Computed values

With rev-vdW-DF2, we obtain for MgO [#225] a Γ-point TO mode frequency of 382 cm⁻¹. Measurements on MgO (Fm-3m) find a zone-centre TO phonon of 401 cm⁻¹ (295 K, from oscillator fit to reflectance, infrared reflectance).
With revPBE+D3, we obtain for rocksalt AgF [#225] a Γ-point TO mode frequency of 178 cm⁻¹. As measured, it has a zone-centre TO phonon of 176 cm⁻¹ (low temperature).
Calculations on rocksalt NbC with OFR2 yield a Γ-point TO mode frequency of 521 cm⁻¹. As measured, it has a zone-centre TO phonon of 17 THz (zone-centre optical mode, TO and LO not distinguished).
Calculations on rocksalt KI with PET-MAD, harmonic, on a structure that the potential relaxed and DFT didn't yield a Γ-point TO mode frequency of 102 cm⁻¹. As measured, it has a zone-centre TO phonon of 100 cm⁻¹ (Raman scattering).
Calculations on antimonselite (Sb₂Se₃) with r2SCAN+D3 (remark: the highest polar mode's) yield a Γ-point TO mode frequency of 232 cm⁻¹.
Calculations on delafossite CuCrO₂ with r²SCAN (remark: the highest polar mode's) yield a Γ-point TO mode frequency of 688 cm⁻¹.
Calculations on rock-salt RbI [Fm-3m] with optB86b-vdW yield a Γ-point TO mode frequency of 80.1 cm⁻¹. As measured, RbI (Fm-3m) has a zone-centre TO phonon of 74.3 cm⁻¹ (rock-salt).
Calculations on HgCr₂S₄ [#227] with r2SCAN+rVV10 (remark: the highest polar mode's) yield a Γ-point TO mode frequency of 365 cm⁻¹.
Calculations on rock-salt SrO [Fm-3m] with GGA-PBEsol yield a Γ-point TO mode frequency of 203 cm⁻¹. In the lab, it shows a zone-centre TO phonon of 229 cm⁻¹.
Calculations on zincblende CdTe [#216] with PET-MAD, harmonic, on a structure that the potential relaxed and DFT didn't yield a Γ-point TO mode frequency of 132 cm⁻¹. Measurements on CdTe (F-43m) find a zone-centre TO phonon of 141 cm⁻¹ (zincblende, approximate, fundamental infrared lattice vibration).
With BLYP, we obtain for c-BN a Γ-point TO mode frequency of 1000 cm⁻¹. As measured, it has a zone-centre TO phonon of 1055 cm⁻¹ (cubic, polycrystal, Raman scattering).
Calculations on sphalerite ZnSe with optB86b-vdW yield a Γ-point TO mode frequency of 202 cm⁻¹. Experiment gives it a zone-centre TO phonon of 207 cm⁻¹ (zincblende, 298 K, Raman scattering).
With GGA-PBE, we obtain for zincblende BP [#216] a Γ-point TO mode frequency of 800 cm⁻¹. Experimentally, it has a zone-centre TO phonon of 799 cm⁻¹ (zincblende).
Calculations on B1 RbF with GGA-PBEsol yield a Γ-point TO mode frequency of 147 cm⁻¹. Experiment gives it a zone-centre TO phonon of 156 cm⁻¹ (infrared reflectivity oscillator fit).
Calculations on CsCl-type CsBr [Pm-3m] with GGA-PBE yield a Γ-point TO mode frequency of 54.9 cm⁻¹. As measured, it has a zone-centre TO phonon of 73 cm⁻¹ (CsCl type, infrared reflectivity oscillator fit).
With r2SCAN+D3, we obtain for 1T-ZrSe₂ [#164] (remark: the highest polar mode's) a Γ-point TO mode frequency of 252 cm⁻¹.
Calculations on rocksalt EuS with B3LYP yield a Γ-point TO mode frequency of 158 cm⁻¹. Experiment gives it a zone-centre TO phonon of 178 cm⁻¹ (300 K).
Calculations on rhombohedral CuFeO₂ with PBE+U (remark: the highest polar mode's) yield a Γ-point TO mode frequency of 585 cm⁻¹.
Calculations on rocksalt EuSe with optB86b-vdW yield a Γ-point TO mode frequency of 146 cm⁻¹. When EuSe (Fm-3m) is measured, the zone-centre TO phonon is 127 cm⁻¹ (face centered cubic).
Calculations on tetragonal Na3PS4 [P-421c] with GGA-PBEsol (remark: the highest polar mode's) yield a Γ-point TO mode frequency of 551 cm⁻¹.
Calculations on diamond-cubic Ge with HSE yield a Γ-point TO mode frequency of 303 cm⁻¹ and a LO(Γ) frequency of 303 cm⁻¹. Experimentally, Ge (Fd-3m) has a zone-centre TO phonon of 298 cm⁻¹ and a zone-centre LO phonon of 301 cm⁻¹ (300 K).
With HSE, we obtain for zincblende AlAs a Γ-point TO mode frequency of 361 cm⁻¹. When it is measured, the zone-centre TO phonon is 361 cm⁻¹.
Calculations on EuF₂ [#225] with vdW-DF3-opt2 yield a Γ-point TO mode frequency of 177 cm⁻¹. Measurements on it find a zone-centre TO phonon of 194 cm⁻¹ (fluorite, infrared-active F1u mode).
Calculations on Ca12Al14O33 [I-4] with revPBE+D3 (remark: the highest polar mode's) yield a Γ-point TO mode frequency of 910 cm⁻¹.
Calculations on wurtzite BeO with r2SCAN0 (remark: the highest polar mode's) yield a Γ-point TO mode frequency of 757 cm⁻¹. In experiments on BeO (P63mc), the zone-centre TO phonon is 702 cm⁻¹ (infrared Lorentz oscillator parameter).
Calculations on rock-salt CaSe [Fm-3m] with PET-OMAD, harmonic, on a structure that the potential relaxed and DFT didn't yield a Γ-point TO mode frequency of 179 cm⁻¹. In experiments on it, the zone-centre TO phonon is 168 cm⁻¹.
Calculations on rock-salt BaO [Fm-3m] with AM05 yield a Γ-point TO mode frequency of 62.2 cm⁻¹. In the lab, it shows a zone-centre TO phonon of 132 cm⁻¹ (cubic).
With MS2, we obtain for cubic GaSb a Γ-point TO mode frequency of 224 cm⁻¹. When GaSb (F-43m) is measured, the zone-centre TO phonon is 227 cm⁻¹ (zincblende, 298 K).
Calculations on anti-ReO3 Cu₃N with vdW-DF-cx (remark: the highest polar mode's) yield a Γ-point TO mode frequency of 665 cm⁻¹.
Calculations on cubic BaZrO3 [Pm-3m] with optB86b-vdW (remark: the highest polar mode's) yield a Γ-point TO mode frequency of 502 cm⁻¹.
Calculations on LaVO₄ [#14] with r2SCAN+D4 (remark: the highest polar mode's) yield a Γ-point TO mode frequency of 889 cm⁻¹.
Calculations on zero-dimensional perovskite Cs4PbBr6 [R-3c] with LDA (remark: the highest polar mode's) yield a Γ-point TO mode frequency of 114 cm⁻¹.